DFT results

| compound | symmetry | system | experiment | functional | remark | result |
|---|---|---|---|---|---|---|
| In₂TeSe | - | ultrathin sheet, -1% equibiaxial in-plane strain | - | hybrid DFT (HSE06) | - | ionization potential 5.60 eV |
| zinc-blende InP | F-43m, #216 | - | band gap = 1.35 eV (cubic (-43m)) | PBEsol+D3(BJ) | - | calculated band gap 0.72 eV |
| monoclinic Mg-Mn-Co-Ag compound MgMnCo₂Ag₂ | P2₁/m, #11 | uniaxial strain ∥ [001]: -2.25% | - | DFT (PBEsol) | - | lattice constant a 5.286 Å; lattice constant b 4.040 Å; lattice constant c 7.870 Å; density 8.273 g/cm³; mean distance to the nearest neighbour 2.464 Å; shortest distance from Mg to its first shell of neighbours 2.542 Å |
| rhombohedral Mg₆ZnO₇ (magnesium zinc oxide) | R-3m, #166 | biaxially strained by -1.2% in the (0001) plane | - | rigid-ion Morse (force field) | - | volume 9.3 Å³/atom |
| rhombohedral MgZn₄S₅ (magnesium zinc sulfide) | R3m, #160 | +3% biaxial strain in (0001), no Poisson relaxation | - | DFT (LDA) | - | hole mass (harmonic mean over directions) 0.449 m_e; energy relative to the unstrained cell 18.41 meV/atom; mean in-plane stress, positive in tension 5.001 GPa |
| monoclinic LaSc₄InN₆ (lanthanum scandium indium nitride) | C2/m, #12 | - | - | MACE-MPA-0+D3(BJ) (machine-learned potential) | - | shear modulus (Hill average) 106.9 GPa; Young's modulus (Hill average) 266.1 GPa; Poisson's ratio (Hill average) 0.244; longitudinal speed of sound in a polycrystal 7.442 km/s; transverse speed of sound in a polycrystal 4.331 km/s; elastic Debye temperature 615.4 K |
| Cd₂ZnCl₆ (cadmium zinc chloride) | - | ultrathin sheet, +2.4% equibiaxial in-plane strain | - | DFT (LDA) | without LO-TO splitting | highest zone-center phonon 242 cm-1 |
| BiInSb2Te6 | Cm | - | - | PBE+D3(BJ) | - | calculated band gap 0.00 eV |
| tetragonal Ru-Pt-Ni compound RuPt₂Ni | P4/mmm, #123 | uniaxial strain ∥ [110]: -1.2% | - | DFT (PBEsol) | - | lattice constant a 3.753 Å; lattice constant c 3.811 Å; density 17.01 g/cm³; mean distance to the nearest neighbour 2.637 Å; shortest distance from Pt to its first shell of neighbours 2.637 Å; longest distance from Pt to its first shell of neighbours 2.675 Å |
| tetragonal NaBiS₂ (sodium bismuth sulfide) | I4₁/amd, #141 | biaxially strained by +1% in the (001) plane | - | DFT (PBEsol) | - | hole mass (harmonic mean over directions) 0.149 m_e; energy relative to the unstrained cell 2.088 meV/atom; mean in-plane stress, positive in tension 1.541 GPa |
| ScLaAl2O6 | P-3m1 | - | - | DFT (PBE) | - | density 4.575 g/cm³; mean distance to the nearest neighbour 1.947 Å; lattice constant a 3.481 Å; lattice constant c 11.54 Å; mean distance from the La site to its 6 nearest neighbours 2.359 Å |
| orthorhombic Pd-Au-Bi compound PdAuBi₈ | C222, #21 | biaxially strained by -2% in the (100) plane | - | PET-OMat-S (machine-learned potential) | - | volume 28.9 Å³/atom |
| perovskite LaLuO₃ | - | uniaxial strain ∥ [010]: +1.5% | - | DFT (PBE) | - | energy relative to the unstrained cell 1.425 meV/atom; uniaxial stress, positive in tension 2.200 GPa |
| trigonal Cu₂ScAlO₄ (copper scandium aluminum oxide) | P-3m1, #164 | - | - | DFT (PBE) | without LO-TO splitting | highest zone-center phonon 732 cm-1 |
| CCTO (CaCu₃Ti₄O₁₂) | - | biaxially strained by +1.5% in the (001) plane | - | SevenNet-0 (machine-learned potential) | - | energy relative to the unstrained cell 5.334 meV/atom; mean in-plane stress, positive in tension 5.404 GPa |
| 4H-SiC | - | uniaxial strain ∥ [1-100]: +0.8% | - | non-SCC DFTB (tight binding) | - | lowest optical phonon at the zone centre (negative if imaginary) 201.2 cm⁻¹ |